Simulation summary

Task: estimate the r2SCAN meta-GGA result for the Fe$_{Mn}$ defect in orthorhombic perovskite F$_3$KMn (space group Pnma) (substituted fraction x = 1/8) (remark: not the ground state).
Answer: total magnetic moment per cell 39 μ_B and highest spin magnetic moment among all atomic sites 4.423 μ_B

Q: What does HSEsol give for Ir$_6$MnW (space group P$\bar{6}$m2) (remark: not the ground state)?
A: The near-Fermi-level density of states (DOS, window half-width ≈ 0.4 eV) is 0.483 states/eV per atom, the spin polarization near the Fermi level is 30.75 %, the highest spin magnetic moment among all atomic sites is 3.949 μ_B and the excess enthalpy over a mechanical mixture of P63/mmc WIr$_3$ and P63/mmc MnIr$_3$ is -36.93 meV per atom.

Task: estimate the r2SCAN meta-GGA result for GaNTi$_3$ (space group P4/mbm).
Answer: a 5.650 Å, unit-cell edge length c 4.280 Å, crystal density 5.527 g/cc, average nearest-neighbor distance 2.185 Å and minimum nearest-neighbour distance 2.031 Å

Q: What does DFT (PBEsol) give for the Sb$_{In}$ defect (6-fold site) in In$_3$Pt$_2$ (space group P$\bar{3}$m1) (substituted fraction x = 1/18)?
A: The a is 4.547 Å, the unit-cell edge length c is 5.572 Å, the doped-site bond distance d$_{avg}$, averaged over the 6 nearest neighbours is 2.770 Å and the ΔV/V (per-atom volumes) is 0.706 %.